First-principles data

| Compound | Symmetry | Case | Functional | Remark | Result |
|---|---|---|---|---|---|
| isolated slab with 6 metal-atom layers built from bulk P21/c ZrO2 in the (-111) orientation | - | bare, doped with 1 Al for Zr and 1 F for O per 44 Å² cell, dopants in the second cation layer | r²SCAN on r²SCAN+rVV10 geometries | not checked against measurements | solution energy (taking up corundum and HF and giving off monoclinic ZrO2 and H2O) 0.202 eV per Al; change on doping in the vacuum-level step (face near the dopants minus far face) 0.05 eV |
| amorphous In-Ga-Zn oxide (In:Ga:Zn = 1:3:6) | - | Zn atom (bonded to 4 O at 1.89 to 2.10 Å) (the higher in coupling of 2 such), defect-free, quenched sample 8 | LAK on r²SCAN geometries | such values missed their lab check; a learned potential made the glass | quadrupole coupling C_Q of ⁶⁷Zn 32.4 MHz |
| ZrSiO4 | I41/amd | Al on Si's site next to P on Si's site, charge +1, spin 1/2, about Cs symmetry, nucleus: Zr with 8 O at 2.07 to 2.30 Å, 2.23 Å from the atom with the most spin | hybrid DFT (HSE06) | the isotropic part is numerically unsure by about 3 MHz; the isotropic part lacks core polarization | principal ⁹¹Zr hyperfine value (smallest in size) 7.70 MHz; principal ⁹¹Zr hyperfine value (middle in size) 7.82 MHz; principal ⁹¹Zr hyperfine value (largest in size) 9.56 MHz |
| NH2- and NH-covered beta-phase Si3N4(0001) (6.0 and 6.0 per nm², respectively) | - | Hf atom (in a molecule with no bond to the surface; bonded to 3 N and 5 C) of intact adsorbed HfCp(NMe2)3, coverage 0.67 per nm² | PBEsol ΔSCF on r²SCAN+rVV10 geometries | its lab check passed, but had no case like this; its calibration, in a metal, may not carry over; less sure for a transition metal in a compound | core-level Hf 4f7/2 binding energy (from the vacuum level of the adsorbate-free surface, calibrated to one measured line) 19.45 eV |
| surface reaction TaBr5* + Al* ⟶ TaBr4* + AlBr* over Al-terminated Al3Ta(110) with 17.2 nm⁻² of preadsorbed Al | - | 1.4 nm² cell | harmonic transition-state theory on rev-vdW-DF2 | this method missed its lab check on clean surfaces' barriers; the saddle has no imaginary mode on a rigid slab; may be too fast, as any rise to the separated fragments isn't counted | log10 of the forward rate constant in s⁻¹ (200 °C, per site at unit coverages) 9.6; log10 of the forward rate constant in s⁻¹ (300 °C, per site at unit coverages) 10.0; log10 of the forward rate constant in s⁻¹ (400 °C, per site at unit coverages) 10.3 |
| non-crystalline HfO2 carrying 6.7 fluorine atoms per nm² of surface | - | C atom (bonded to 3 H and C) of intact adsorbed EtOH, coverage 0.84 per nm² | r²SCAN ΔSCF on r²SCAN+rVV10 geometries | not checked against measurements; one small patch, and a learned potential made the glass; the surface is metastable, as it has a lower form; a bond of the surface opens | core-level C 1s binding-energy shift (relative to C bonded to 3 H and C in gaseous EtOH) 0.11 eV; initial-state part of the C 1s shift (relative to C bonded to 3 H and C in gaseous EtOH) 1.10 eV; final-state (screening) part of the C 1s shift (relative to C bonded to 3 H and C in gaseous EtOH) -0.99 eV |
| BN | F-43m | Mg on B's site, charge +1, spin 1, about C3v symmetry, nucleus: B with 4 N at 1.53 to 1.57 Å, 1.53 Å from the atom with the most spin, mean of 6 alike | r²SCAN on HSE06 geometries | probably depends on the cell's size; in a test radical the isotropic part was over 25% off the all-electron value | isotropic ¹¹B hyperfine coupling a -6.38 MHz; axial ¹¹B hyperfine coupling b (A∥ = a + 2b) 0.56 MHz |
| lone Cr adatom on a suspended 1H-MoS2 sheet, one layer thick, strained 2% in biaxial tension, with two nearest S vacancies on opposite surfaces | - | - | RPBE on r²SCAN+rVV10 geometries | not checked against measurements; the top is a crossing of two electronic states; assumes that the spin changes freely | barrier to pass through the sheet from where it lands 1.99 eV |
| 3C-gallium(III) phosphide | - | nitrogen–vacancy defect pair (N_P–Va_Ga), charge -1, spin 1, about C3v symmetry, nucleus: Ga with 4 P at 2.36 to 2.39 Å, 2.36 Å from the atom with the most spin, mean of 6 alike | r²SCAN on HSE06 geometries | the isotropic part lacks core polarization; in a test radical the isotropic part was over 25% off the all-electron value | isotropic ⁶⁹Ga hyperfine coupling a -7.14 MHz; axial ⁶⁹Ga hyperfine coupling b (A∥ = a + 2b) 2.97 MHz |
| surface formed when 9.4 Cl atoms per nm² are added to clean Ge(100) with p(2×2) dimer buckling | - | recoil ejection of GeCl3 from the surface, kick along the outward normal to the group GeCl3 as a whole, which has 1 Ge-Ge bond to the surface and whose Ge lies 1.39 Å below the highest atom, 1.28 nm² cell at 0 K, one trajectory after a recoil of 2.729 eV | r²SCAN molecular dynamics | may be off, as the trajectory didn't conserve energy well | gain in potential energy (at 34.08 fs) 0.48 eV; gain in potential energy (at 69.81 fs) 1.06 eV; gain in potential energy (at 114.46 fs) 1.67 eV; gain in potential energy (at 185.91 fs) 2.15 eV; gain in potential energy (at 315.41 fs) 2.26 eV |
| monoclinic gallium(III) oxide | - | chlorine–lithium defect pair (Cl_O–Li_Ga), charge 0, spin 1/2, on the Ga site with 4 O at a mean 1.84 Å and the O site with 3 Ga at a mean 1.91 Å, about C1 symmetry, nucleus: Ga with 4 O at 1.83 to 1.86 Å, 3.28 Å from the atom with the most spin | PBEsol on HSE06 geometries | - | net spin on the atom (in its Voronoi cell) -0.001 electrons |
| otherwise H-passivated Si(001)-2×1 surface with rebonded SB steps | - | reaction GeH3Cl(g) → GeH3* + Cl* (dissociative adsorption) at two neighbouring rebonded atoms at a step's foot (bare Si and bare Si), 4.73 nm² cell | transition-state theory on HSE06-D3(BJ)//r²SCAN+rVV10 | r2SCAN+rVV10 missed its lab check on barriers; a lower path may exist | log10 of the rate of crossing the barrier in s⁻¹ (from the gas at 1 Torr, per free site, 600 °C) 4.5; log10 of the rate of crossing the barrier in s⁻¹ (from the gas at 1 Torr, per free site, 800 °C) 4.2; log10 of the rate of crossing the barrier in s⁻¹ (from the gas at 1 Torr, per free site, 1000 °C) 3.9; log10 of the rate constant of crossing the barrier in s⁻¹ (from the adsorbed state, 400 °C) 11.7; log10 of the rate constant of crossing the barrier in s⁻¹ (from the adsorbed state, 600 °C) 11.8; log10 of the rate constant of crossing the barrier in s⁻¹ (from the adsorbed state, 800 °C) 11.9 |
| the gas-phase protolysis Ta(CH3)2Cl2F + HF → Ta(CH3)Cl2F2 + CH4 | - | - | ωB97M-V//ωB97X-D3(BJ) | this method missed its lab check on activation energies | activation enthalpy at 298 K (from separated reactants, singlet path) 11.6 kJ/mol |
| NH2 on a fluorinated bixbyite Y2O3(111) slab with 9.3 surface F per nm² | - | coverage 0.52 per nm², intact | HSE06-D3//r²SCAN+rVV10 | not checked against measurements; one of several forms of this termination | adsorption energy (negative if bound) -0.77 eV |
| fluorine-passivated α-Al2O3(0001) with 10.2 fluorine atoms per nm² | - | ligand transfer F* + Al(CH3)3 → CH3* + AlF(CH3)2, which hands CH3 to a top Al atom (originally bonded to 2 O and 2 F), 1.37 nm² cell | r²SCAN+rVV10 | this method missed its lab check on barriers; a higher saddle may lie on the way; a more strongly bound state lies off this path; the saddle may be that of another motion; the starting site has a lower form | overall barrier (largest rise from any state to a later one, desorption included) 1.21 eV |
| 2H-tungsten disulphide | P63/mmc | nitrogen–niobium defect pair (N_S–Nb_W), 2H polytype, at the measured lattice, charge 0, Cs symmetry, local vibrational mode: the 3rd highest of 5 | hybrid DFT (HSE06) | - | harmonic wavenumber 590 cm-1 |
| amorphous oxide with a metal composition of In:Ga:Zn = 1:2:1 | - | Ga atom (bonded to 5 O; 3.84 Å from the defect) at an O vacancy (charge +2; the missing O was bonded to 1 In and 2 Ga; nearest metals Ga at 2.1 Å, Ga at 2.3 Å, In at 3.2 Å, In at 3.4 Å and Ga at 3.5 Å) | DFT (r2SCAN) | such values missed their lab check; a learned potential made the glass; the structure isn't a minimum in HSE06; includes a lasting rearrangement of the glass | quadrupole coupling C_Q of ⁷¹Ga -17.8 MHz; field-gradient asymmetry η 0.51 |
| Ta(NtBu)(NEt2)3 adsorbed on bare GaN(10-10) | - | coverage 0.55 per nm², intact | RPBE-D3//r²SCAN+rVV10 | not checked against measurements; partly dissociated, with a bond stretched by over 18% | adsorption energy (negative if bound) -3.15 eV |
| amorphous Ga-Zn oxide (Ga:Zn = 1:2) | - | Ga atom (neighbours O at 1.82, 1.84 and 1.86 Å; H at 1.68 Å; nearest metal Zn at 2.77 Å; 1.68 Å from the defect) at an O vacancy with one H 4.0 Å away (charge -1; as H on metal; the missing O was bonded to 1 Ga and 2 Zn; the metals nearest to the vacant site are Zn at 1.4 Å, Zn at 1.7 Å, Ga at 2.1 Å, Ga at 3.1 Å and Zn at 3.2 Å) | HSE06 on r²SCAN geometries | such values missed their lab check; a learned potential made the glass; metals trap two of the electrons, and in HSE06 such forms are almost never as stable as charge +1 | quadrupole coupling C_Q of ⁷¹Ga -12.4 MHz; field-gradient asymmetry η 0.67 |
| clean (110) surface of molybdenum | - | band of the antisymmetric deformation of CH3 bonded to C (one mode per cell) at the reacting site before the step Et* + H* → C2H6 (earlier: C2H6 dissociates at a bond to H), 1.1 nm² cell | rev-vdW-DF2 | such values missed their lab check in r2SCAN+rVV10 | harmonic wavenumber 1301 cm-1 |
| gas-phase ligand exchange RuOF4 + (CH3)2NNH2 → RuO(CH3N(CH3)NH)F3 + HF | - | - | transition-state theory with Eckart tunneling on ωB97M-V//ωB97X-D3(BJ) | this method missed its lab check on rates; in ωB97M-V at 300 °C it's limited by collisions, so only an upper bound; overstated, as the saddle lies below the reactants | log10 of the reaction probability per collision (100 °C, high-pressure limit) 0.0; log10 of the reaction probability per collision (200 °C, high-pressure limit) 0.0; log10 of the reaction probability per collision (300 °C, high-pressure limit) -0.1; log10 of the reaction probability per collision (400 °C, high-pressure limit) -0.4 |
| InSb:Si (F-43m, N_Si = 9.0×10²⁰ cm⁻³, 6.25% of Sb sites) | - | periodic array of neutral dopants, at the undoped r2SCAN+rVV10 lattice, no spin-orbit coupling | DFT (r2SCAN) | the same calculation in HSE06 missed its lab check | rise of the absorption edge 0.611 eV; optical effective mass of the holes 0.402 m_e; unscreened plasma energy 1.76 eV |
| aqueous Si–N cleavage of the Si(NHSiH3)F2-NHSiH3 cluster model of SiN_x with water as the reactant and NH3 as the promoter | - | 3 further explicit waters, etchant at 1 mol/L, associative path | PBE0-D3(BJ)/SMD//B3LYP-D4 | this method missed its lab check; ωB97M-V's Si-N barriers are far below those from measured etch rates | Gibbs energy barrier at 25 °C (largest rise from the reactants or any minimum reached first) 41.7 kJ/mol; log10 of the Eyring rate per bond in s⁻¹ (25 °C, 1 mol/L of etchant) 5.5 |
| reaction Ir(hfac)(CO)2* + O* → Ir(CO)2* + CF3C(O)2CHC(CF3)O* on Ir(100) | - | hfac: hexafluoroacetylacetonate | optB88-vdW//rev-vdW-DF2 | this method puts whole depositions too far uphill | reaction energy (each species adsorbed separately) -0.05 eV |